1. monoclinic In2HfSe3 [P2_1/m, monoclinic], sheet, 2 layers: DFT-LDA valence band maximum below the vacuum level 4.18 eV
2. trigonal InAl2 [P-3m1, trigonal]: r²SCAN V/N 19.5 Å³/atom